With transition-state theory on HSE06-D3(BJ)//r2SCAN+rVV10, we obtain for the etch step CCl4(g) → CCl3 (near the surface, with no covalent bond to it) + Cl (on 1 Ti), where the CCl3 is held as a cation (CCl4 breaking its C-Cl bond) on bare anatase TiO2(101) (1.16 nm² cell) (remark: not checked against measurements; the saddle may be that of another motion) a log10 of the rate of passing over the activation barrier in s⁻¹ per available site, gas reactant at 1 Torr, 25 °C of -11.7, a log10 of the rate of passing over the activation barrier in s⁻¹ per available site, gas reactant at 1 Torr, 250 °C of -5.7, a log10 of the rate of passing over the activation barrier in s⁻¹ per available site, gas reactant at 1 Torr, 600 °C of -2.3, a log10 k (k in s⁻¹) at 25 °C, starting from the adsorbed state of -11.2, a log10 k (k in s⁻¹) at 250 °C, starting from the adsorbed state of -0.7 and a log10 k (k in s⁻¹) at 600 °C, starting from the adsorbed state of 4.8. Calculations on an O atom (bonded to C and Ti; accepting an H bond from O; one of 3 alike) of intact adsorbed Ti(OMe)4 on OH-terminated amorphous Al2O3 (7.2 OH nm⁻²) (0.90 nm⁻² coverage) with PBEsol ΔSCF on r2SCAN+rVV10 geometries (remark: its lab check passed, but had no case like this; one small patch, and a learned potential made the glass; the surface is metastable, as it has a lower form) yield an O 1s BE (vs. E_vac of the adsorbate-free surface, one-point calibration to experiment) of 537.17 eV and a binding energy offset of the oxygen 1s photoemission peak from the substrate's own peak of 1.13 eV. Calculations on the reaction O-H* + HfCp(NMe2)3 → O-Hf(C5H5)(NMe2)2* + HNMe2 (HfCp(NMe2)3 = (cyclopentadienyl)tris(dimethylamido)hafnium) at a full inhibitor layer of butyltrihydroxysilane (bound by Si(nBu)(OH)3 + OH* → SiC4H11O3* + H2O; 4.2 per nm²) on amorphous HfO2 surface with an OH density of 6.7 nm⁻² (1.19 nm² supercell) with r2SCAN+rVV10 (remark: not checked against measurements; from a constrained structure, not a true saddle; one patch of a glass that a learned potential made; the reference layer relaxed to a lower form) yield a TS energy relative to separated reactants of 6.27 eV, an activation barrier relative to the adsorbed state of 7.06 eV and a ΔETS, inhibited minus uninhibited surface, each at its best site of 8.00 eV. With RPA@PBEsol//r2SCAN+rVV10, we obtain for H2O adsorbed on clean cubic TaN(100) (distorted) (not dissociated, surface concentration 0.65E14 cm-2) (remark: not checked against measurements; the thin slab distorts; the surface is metastable, as it has a lower form; at best metastable, as a reacted form is lower in r2SCAN+rVV10) an adsorption energy, defined as E(adsorbate/surface) − E(surface) − E(free adsorbate) of -0.83 eV. Calculations on dissociative attachment of an electron to an isolated Zn(SiH3) molecule yielding SiH3⁻ and atomic Zn with PBE0-D3(BJ)//ωB97X-D3(BJ) (remark: not checked against measurements) yield a 0 K thermochemical threshold energy of -0.64 eV. Calculations on a surface Ni atom (bonded to 4 Si, and to S of the adsorbate; 0.1 Å above the adsorbate-free surface's top heavy atom) beside reacted SOCl2 (split into OS (on Ni and Si) and 2 × Cl (on Si)) on bare, unpassivated NiSi(010) (space group No. 62, Pnma setting, b shortest) (0.89 nm⁻² coverage) with r2SCAN on r2SCAN+rVV10 geometries (remark: the thin slab distorts; the surface is metastable, as it has a lower form; other products may be lower) yield an initial-state Bader charge of Ni (no core hole) of -0.31 e and a Bader charge on core-ionised Ni, counting the hole's positive charge of 0.03 e. Calculations on the initial uptake of MoCl5 after the inhibitor diethyl disulfide (100 Pa; a full layer wherever it stays) on clean Mo(110) vs. a-Si3N4 bearing 4.3 NH2/nm² and 4.3 NH/nm² (precursor pressure at the surface 10 Pa) with transition-state theory on rev-vdW-DF2//r2SCAN+rVV10 (no better than guessing on published processes) (remark: this method missed its lab check on sticking probabilities; first steps on ideal surfaces, not a film's selectivity; one patch of a glass that a learned potential made; the limits are for a further step that takes 1 s or no time; the slab has a lower form; this approach missed its lab check on selectivity; uptake on Mo(110) is rough; uptake on Si3N4 may be too high) yield a lower limit of log10 of the uptake-rate ratio Mo(110)/Si3N4 at 550 °C of 0.4 and an upper limit of log10(R_Mo(110)/R_Si3N4) for uptake at 550 °C of 1.4. Calculations on an O atom (bonded to 1 In and 2 Ga; to 2 In and 2 Ga without the defect; 2.98 Å from the defect) at interstitial H (charge -1; as a hydroxyl; nearest metals In at 2.7 Å, In at 2.7 Å, In at 2.7 Å, Ga at 2.8 Å and In at 3.2 Å) in amorphous In-Ga-O with In:Ga = 3:1 with DFT (r2SCAN) (remark: not checked against measurements; a learned potential made the glass; metals trap two of the electrons, and in HSE06 such forms are almost never as stable as charge +1; includes a lasting rearrangement of the glass; without the cell's charged background, about 0.2 eV higher per unit of positive charge; with the core hole its sign may differ) yield an O 1s XPS binding energy shift (initial-state approximation) referenced to the mean of all O sites in the defect-free film of 0.40 eV and an initial-state contribution to the O 1s binding energy shift, referenced to the same atom with no defect present of -0.06 eV. Calculations on the reaction MoOF4(g) + 19/9 CH3CH(CH3)OH(g) → Mo(s) + 2 CH3C(CH3)O(g) + 1/3 CO2(g) + 4/9 H2O(g) + 4 HF(g) with ωB97M(2) with measured sublimation enthalpies (remark: the same calculation in ωB97M-V missed its lab check) yield a ΔH_298K for the reaction of 1.74 eV. With r2SCAN ΔSCF, we obtain for an O atom (of a hydroxyl; neighbours In at 2.19 Å (which has 6 O), In at 2.27 Å (5 O); H at 0.981 Å; 0.98 Å from the defect) at interstitial H (charge -1; as a hydroxyl; nearest metals Ga at 2.4 Å, In at 2.5 Å, In at 2.7 Å, In at 2.9 Å and In at 3.1 Å) in InGaZnO4 (amorphous) (remark: a learned potential made the glass; metals trap two of the electrons, and in HSE06 such forms are almost never as stable as charge +1; includes a lasting rearrangement of the glass; without the cell's charged background, about 0.2 eV higher per unit of positive charge) an O 1s XPS binding energy shift vs. the mean over O atoms in the defect-free film of 1.03 eV. Calculations on BI⁺ formation from gas-phase BFI (e⁻ + BFI → BI⁺ + F + 2e⁻) with CCSD(T)//ωB97X-D3(BJ) (remark: not checked against measurements) yield a 0 K thermochemical threshold energy of 14.76 eV. Calculations on the initial uptake of (cyclopentadienyl)tris(dimethylamido)hafnium after the inhibitor butylphosphonic acid (100 Pa; a layer with a one-molecule gap in each cell wherever it stays) on clean (111) surface of copper in comparison with amorphous HfO2 bearing 6.7 OH per square nanometer (precursor pressure at the surface 10 Pa) with transition-state theory on rev-vdW-DF2//r2SCAN+rVV10 (no better than guessing on published processes) (remark: this method missed its lab check on sticking probabilities; first steps on ideal surfaces, not a film's selectivity; one patch of a glass that a learned potential made; this approach missed its lab check on selectivity; uptake on Cu(111) is rough; uptake on HfO2 is rough) yield a lg of the substrate-to-substrate uptake rate ratio, Cu(111) divided by HfO2, T = 150 °C of -22.9, a lg of the substrate-to-substrate uptake rate ratio, Cu(111) divided by HfO2, T = 250 °C of -17.7 and a lg of the substrate-to-substrate uptake rate ratio, Cu(111) divided by HfO2, T = 350 °C of -14.1. Calculations on an N dangling bond (backed by two Si) with O in place of the N near the interface of Si4O5N2 on Si(001) (3.7 Å from interface 2 on the amorphous Si4O5N2 side) with hybrid DFT (HSE06) (remark: one site in one model) yield a total spin magnetic moment (q = 0) of 0.00 μ_B, a nearest-neighbour distance of the O atom (O–Si), q = 0 of 1.638 Å and a Q(O) from IAO analysis, charge state 0 of -0.91 e. With B2GP-PLYP-D3(BJ)//ωB97X-D3(BJ), we obtain for gaseous BMe2(iPr) (name: isopropyldimethylborane) an ionization energy without geometry relaxation of 9.93 eV and an adiabatic ionization energy (AIE) of 8.89 eV. With r2SCAN+rVV10//rev-vdW-DF2, we obtain for the decomposition of surface-bound Al(C2H5)3I to surface-bound Al(C2H5)2I and C2H5 on aluminum-terminated Al3Ti(110) (remark: the same calculation in rev-vdW-DF2 missed its lab check; the saddle is mainly another motion than the bond's breaking) an Ea from the adsorbed reactant of 0.46 eV. Calculations on the reaction Si-N + H2 → Si-H + H-N of one molecule with one Si-N bond in a-SiN:H with 20 at.% H (Si44N62H26 model) (for one representative 1.71 Å Si–N bond, attacked Si coordinated by 4 N, leaving N by 3 Si, at 111° and 131° to the breaking bond) with r2SCAN on r2SCAN+rVV10 geometries (remark: not checked against measurements; the glass is a bond-switching model) yield an initial-state energy (molecule next to the bond) referenced to the free gas and the bare glass of 0.51 eV. Calculations on diffusion of the interstitial C along the Σ3 (112)[1-10] symmetric tilt grain boundary in CsCl-type NiAl with DFT (PBEsol) (remark: not checked against measurements) yield an energy barrier to migration along [1-10] of 1.27 eV, an energy barrier to migration along [11-1] of 1.43 eV, a minimum migration barrier over directions, relative to the bulk value of 0.85 eV and a migration barrier in the easiest direction minus the bulk's, plus the segregation energy of -0.31 eV. Calculations on a Ga atom (with a share of the trapped electrons; neighbours O at 1.91, 1.94, 2.05 and 2.14 Å; nearest metal In at 2.64 Å; 1.76 Å from the defect) at an O vacancy (charge 0; the missing O was bonded to 1 In and 2 Ga; nearest metals In at 1.5 Å, Ga at 1.8 Å, Ga at 2.5 Å, Ga at 3.4 Å and Ga at 3.7 Å) in amorphous In-Ga-O with In:Ga = 1:5 with LAK ΔSCF on r2SCAN geometries (remark: not checked against measurements; a learned potential made the glass) yield a Ga 2p XPS binding energy shift vs. the mean over Ga atoms in the defect-free film of -0.35 eV. With transition-state theory on rev-vdW-DF2//r2SCAN+rVV10, we obtain for the etch step (*O)3Si(CH3) + HF(g) → (*O)2SiF(CH3) + *OH (HF breaking the Si-O back bond) on a-SiO2 (4.1 Si-CH3/nm²) (initial d(Si-O) = 1.61, 1.64, 1.66 Å and d(Si-C) = 1.84 Å at the reacting Si, 1.66 Å bond broken, cell area 1.45 nm²) (remark: r2SCAN+rVV10 missed its lab check on barriers; may include the release of crowding strain; one patch of a glass that a learned potential made; one site of one small amorphous model) a log₁₀[r(1 Torr, 25 °C)/s⁻¹] for reaction from the gas phase (r per free site) of -9.8, a log₁₀[r(1 Torr, 250 °C)/s⁻¹] for reaction from the gas phase (r per free site) of -4.5, a log₁₀[r(1 Torr, 600 °C)/s⁻¹] for reaction from the gas phase (r per free site) of -1.6, a log₁₀ of the surface reaction rate constant k (s⁻¹) from the adsorbed state at 25 °C of -6.6, a log₁₀ of the surface reaction rate constant k (s⁻¹) from the adsorbed state at 250 °C of 1.3 and a log₁₀ of the surface reaction rate constant k (s⁻¹) from the adsorbed state at 600 °C of 5.5. Calculations on the product complex of the gas-phase reaction HfI4 + Si(OCH3)(OSiH3)3 → Hf(OSi(OSiH3)3)I3 + CH3I (singlet; second reactant: a molecular model of a methoxy group; surface modeled: silica) with PW6B95-D3(BJ)//ωB97X-D3(BJ) (remark: not checked against measurements) yield a ΔH(298 K) relative to separated reactants of -125.8 kJ/mol. With r2SCAN-D4//ωB97X-D3(BJ), we obtain for the gas-phase dissociation Ru(allyl)Br(CO)2 → Ru(allyl)(CO)2 + Br (remark: not checked against measurements) a D_0 of 2.77 eV. Calculations on an F atom (bonded to C; one of 3 alike) of intact adsorbed CF3 on bare Ir(111) (coverage 0.98 per nm²) with PBEsol ΔSCF on r2SCAN+rVV10 geometries (remark: not checked against measurements) yield a BE(F 1s) + Φ(adsorbate-free surface) − BE(F 1s, F bonded to H in HF gas) of -3.10 eV. Calculations on a 3-atom Ru cluster on monolayer MoSe2 (lowest form found, unreacted with the surface) with r2SCAN+rVV10 (remark: this method missed its lab check; rests on an intact structure that is metastable against reacting with the surface) yield an E_detach (one atom to an isolated adatom) of 1.79 eV. With DFT (r2SCAN), we obtain for the P_O defect in rutile O2Sn a number of unpaired spins in charge state +5 of 0.0, a number of unpaired spins in charge state +3 of 0.0, a number of unpaired spins in charge state +1 of 0.0, a number of unpaired spins in charge state 0 of 1 and an on-site magnetic moment of P in the 0 charge state, integrated over the PAW sphere of 0.40 μ_B.